Simulation summary

r2SCAN gives orthorhombic Ca2Ni2Al (#71) a stiffness coefficient c11 of 116 GPa, a stiffness coefficient c12 of 40.2 GPa, a stiffness coefficient c13 of 39.7 GPa, a stiffness coefficient c22 of 84.9 GPa, a stiffness coefficient c23 of 29.5 GPa and a stiffness coefficient c33 of 92.7 GPa. r2SCAN predicts that BaPdAl4 (Pmma) has a stiffness coefficient c11 of 117 GPa, a stiffness coefficient c12 of 43.1 GPa, a stiffness coefficient c13 of 23.6 GPa, a stiffness coefficient c22 of 125 GPa, a stiffness coefficient c23 of 37.1 GPa and a stiffness coefficient c33 of 73.5 GPa. r2SCAN predicts that cubic VMnCoSi (#216) has a stiffness coefficient c11 of 342 GPa, a stiffness coefficient c12 of 170 GPa and a stiffness coefficient c44 of 157 GPa. r2SCAN+rVV10 predicts that ZnIn2Se3S (P1) has a stiffness coefficient c44 of 28.5 GPa, a stiffness coefficient c55 of 28.4 GPa, a stiffness coefficient c66 of 32.8 GPa, a stiffness coefficient c14 of 0.1 GPa, a stiffness coefficient c15 of 2.6 GPa and a stiffness coefficient c16 of -3.0 GPa. r2SCAN+U predicts that tetragonal Mg6ZnCoO8 (#123) has a stiffness coefficient c11 of 303 GPa, a stiffness coefficient c12 of 109 GPa, a stiffness coefficient c13 of 109 GPa, a stiffness coefficient c33 of 302 GPa, a stiffness coefficient c44 of 137 GPa and a stiffness coefficient c66 of 137 GPa. r2SCAN predicts that monoclinic V2RuPt (#12) has a stiffness coefficient c44 of 97.4 GPa, a stiffness coefficient c55 of 93.4 GPa, a stiffness coefficient c66 of 111 GPa, a stiffness coefficient c15 of 1.9 GPa, a stiffness coefficient c25 of -2.8 GPa and a stiffness coefficient c35 of -1.4 GPa. r2SCAN gives tetragonal SrMg4Pd2 (#136) a stiffness coefficient c11 of 74.5 GPa, a stiffness coefficient c12 of 39.3 GPa, a stiffness coefficient c13 of 44.7 GPa, a stiffness coefficient c33 of 84.2 GPa, a stiffness coefficient c44 of 28.9 GPa and a stiffness coefficient c66 of 23.9 GPa. r2SCAN predicts that monoclinic Cr5C2 (#15) has a stiffness coefficient c44 of 184 GPa, a stiffness coefficient c55 of 174 GPa, a stiffness coefficient c66 of 89.0 GPa, a stiffness coefficient c15 of -20.4 GPa, a stiffness coefficient c25 of 5.6 GPa and a stiffness coefficient c35 of -7.7 GPa. r2SCAN predicts that Th2Zn17-type Sm2Zn17 has a stiffness coefficient c11 of 180 GPa, a stiffness coefficient c12 of 57.4 GPa, a stiffness coefficient c13 of 44.6 GPa, a stiffness coefficient c33 of 192 GPa, a stiffness coefficient c44 of 62.0 GPa and a stiffness coefficient c14 of -2.5 GPa. r2SCAN+U predicts that monoclinic NiAl2TeO6 (#15) has a stiffness coefficient c11 of 201 GPa, a stiffness coefficient c12 of 103 GPa, a stiffness coefficient c13 of 79.7 GPa, a stiffness coefficient c22 of 163 GPa, a stiffness coefficient c23 of 64.2 GPa and a stiffness coefficient c33 of 256 GPa. r2SCAN predicts that tetragonal ZrRh5In4 (#123) (remark: elastically unstable) has a stiffness coefficient c11 of 162 GPa, a stiffness coefficient c12 of 227 GPa, a stiffness coefficient c13 of 125 GPa, a stiffness coefficient c33 of 262 GPa, a stiffness coefficient c44 of 74.8 GPa and a stiffness coefficient c66 of 87.0 GPa. r2SCAN gives Ti6C3O2N (C2/m) a stiffness coefficient c44 of 174 GPa, a stiffness coefficient c55 of 174 GPa, a stiffness coefficient c66 of 170 GPa, a stiffness coefficient c15 of -7.3 GPa, a stiffness coefficient c25 of 10.3 GPa and a stiffness coefficient c35 of -0.9 GPa. r2SCAN predicts that triclinic Sb2O(SO4)(TeO3) (#2) has a stiffness coefficient c24 of 3.8 GPa, a stiffness coefficient c25 of 1.2 GPa, a stiffness coefficient c26 of -4.1 GPa, a stiffness coefficient c34 of 8.2 GPa, a stiffness coefficient c35 of -4.4 GPa and a stiffness coefficient c36 of 1.4 GPa. r2SCAN predicts that monoclinic SrAg2F4 (#12) has a stiffness coefficient c46 of 1.4 GPa. r2SCAN+rVV10 predicts that monoclinic ordered WTe0.5Se1.5 (#6) has a stiffness coefficient c46 of -5.5 GPa. r2SCAN+rVV10 gives monoclinic La4SiTeSe2 (#10) a stiffness coefficient c46 of 23.3 GPa.